First-principles data

We ran MACE-MPA-0 (machine-learned potential) on rhombohedral Mg2SnGeO6 [R3] (uniaxial [1-100] strain of +1.6%, laterally clamped) and found that its E_strain is 2.530 meV atom⁻¹ and its tension-positive uniaxial stress is 4.595 GPa. When alpha-germanium telluride [R3m] (biaxially strained by -2.4% in the (0001) plane) is calculated with GGA-PBEsol, the E_strain is 10.20 meV atom⁻¹ and the mean biaxial stress (tension positive) is -2.613 GPa. When orthorhombic Ag2Cu2Al [Immm] (biaxially strained by +1.2% in the (100) plane) is calculated with EAM (force field), the E_strain is 2.436 meV atom⁻¹ and the mean biaxial stress (tension positive) is 2.124 GPa. When monoclinic ZrTi6N7 [C2/m] (biaxially strained by -1.6% in the (001) plane) is calculated with GFN1-xTB (tight binding), the E_strain is 5.708 meV atom⁻¹ and the mean biaxial stress (tension positive) is -7.158 GPa. When tetragonal ordered AlP0.5Sb0.5 [P-4m2] (uniaxial [100] strain of +2.4%, laterally clamped) is calculated with rev-vdW-DF2, the E_strain is 5.154 meV atom⁻¹ and the tension-positive uniaxial stress is 2.690 GPa. When tetragonal ScGaAl2N4 [P-42m] (biaxially strained by +0.8% in the (001) plane) is calculated with GGA-PBE, the E_strain is 0.868 meV atom⁻¹ and the mean biaxial stress (tension positive) is 1.529 GPa. When orthorhombic ordered Ta0.5Nb0.5P [Pmm2] (uniaxial [010] strain of +2%, laterally clamped) is calculated with GGA-PBEsol, the E_strain is 6.650 meV atom⁻¹ and the tension-positive uniaxial stress is 6.981 GPa. When matlockite (PbFCl) (biaxially strained by -1.5% in the (001) plane) is calculated with CHGNet 0.3.0 (machine-learned potential), the E_strain is 1.243 meV atom⁻¹ and the mean biaxial stress (tension positive) is -0.573 GPa. When tetragonal AlNbRu6 [P4/mmm] (biaxially strained by +3.6% in the (001) plane) is calculated with PET-OMat-S (machine-learned potential), the E_strain is 22.71 meV atom⁻¹ and the mean biaxial stress (tension positive) is 6.754 GPa. We ran PBE+D3(BJ) on a two-dimensional (2D) nanosheet of BiSbTe3 (biaxial strain ε_∥ = +1.5%) and found that its E_strain is 3.167 meV atom⁻¹ and its mean in-plane stress (σ_xx + σ_yy)/2 (negative in compression) is 1.055 N/m. When Ruddlesden–Popper Sr3Ir2O7 [Ccce] (uniaxially strained by -1% along [100]) is calculated with SevenNet-l3i5 (machine-learned potential), the E_strain is 0.453 meV atom⁻¹ and the tension-positive uniaxial stress is -1.051 GPa. We ran GGA-PBEsol on MgZn3S4 [P3m1] (+2% biaxial strain in the (0001) plane) and found that its E_strain is 6.290 meV atom⁻¹ and its mean biaxial stress (tension positive) is 2.580 GPa. When monoclinic Ti2Ni2GeSi [P21/m] (biaxially strained by -1% in the (010) plane) is calculated with GGA-PBEsol, the E_strain is 2.479 meV atom⁻¹ and the mean biaxial stress (tension positive) is -2.998 GPa. We ran LDA on hexagonal boron nitride ((0001) in-plane biaxial strain of +1%, no out-of-plane cell relaxation) and found that its E_strain is 5.942 meV atom⁻¹ and its mean biaxial stress (tension positive) is 10.82 GPa. When Cs6OCl4 [R-3c] (+2% uniaxial strain along [0001], other dimensions held) is calculated with MACE-MPA-0 (machine-learned potential), the E_strain is 1.187 meV atom⁻¹ and the tension-positive uniaxial stress is 0.459 GPa. We ran GGA-PBEsol on cubic AlB3Sb4 [P-43m] (strained +2.25% in shear between [001] and [110]) (remark: doubtful: it includes the strain energy of another functional's geometry) and found that its E_strain is 1.891 meV atom⁻¹.